Ti3Ga [Pm-3n] by DFT-r2SCAN → phonon-limited resistivity at 300 K 85 μΩ cm
Ta4NbVN6 [P-6] by DFT-PBEsol (remark: doubtful) → phonon-limited resistivity at 300 K 27 μΩ cm
W4Rh [R-3m] by DFT-r2SCAN → phonon-limited resistivity at 300 K 48 μΩ cm
Ag4Si [Cmmm], on the lattice of Pd4Si by DFT-r2SCAN → phonon-limited resistivity at 300 K 6 μΩ cm
Mo2VSi6 [C222] by DFT-PBEsol → phonon-limited resistivity at 300 K 34 μΩ cm
Hf2PdIn [P4/mmm] by DFT-PBEsol → phonon-limited resistivity at 300 K 28 μΩ cm
Hf2RuPd [Fm-3m] by DFT-PBEsol (remark: doubtful: two programs disagree under PBEsol) → phonon-limited resistivity at 300 K 23 μΩ cm
ScAl2Si [Cmcm] by DFT-r2SCAN → phonon-limited resistivity at 300 K 23 μΩ cm
Zr2NbVN4 [P3m1] by DFT-r2SCAN → phonon-limited resistivity at 300 K 88 μΩ cm
ZrAu [P4/nmm] by DFT-r2SCAN → phonon-limited resistivity at 300 K 16 μΩ cm
LaZnGa [Ima2] by DFT-r2SCAN → phonon-limited resistivity at 300 K 71 μΩ cm
IrPtCu2 [P4mm] by DFT-r2SCAN → phonon-limited resistivity at 300 K 17 μΩ cm
ZnCuAl [Ama2], on the lattice of AuCuAl by DFT-PBEsol → phonon-limited resistivity at 300 K 15 μΩ cm
ordered Sr0.5Ba0.5 [Pm-3m] by DFT-r2SCAN (remark: doubtful: two programs disagree under PBEsol) → phonon-limited resistivity at 300 K 42 μΩ cm
ordered ZrW0.5Mo0.5 [P4mm] by DFT-r2SCAN → phonon-limited resistivity at 300 K 28 μΩ cm
CuSnTe2 [R-3m] by DFT-PBEsol → phonon-limited resistivity at 300 K 23 μΩ cm